1. SnPdCuAu (P3m1): r2SCAN (remark: doubtful: it includes the strain energy of another functional's geometry) enthalpy of formation 0.0 eV per atom